Task: estimate the r²SCAN result for Zn6Cu8Mn (R-3).
Answer: formation energy per atom -0.02 eV/atom

Task: estimate the r²SCAN result for Ge19P4Br4 (P-43n).
Answer: formation energy per atom -0.21 eV/atom

Q: What does r2SCAN+rVV10 give for C8H6Br2O2 (P21/c)?
A: The formation energy per atom is -0.23 eV/atom.

Q: What does r2SCAN+U give for WCrPmO6 (P-31c)?
A: The formation energy per atom is -2.77 eV/atom.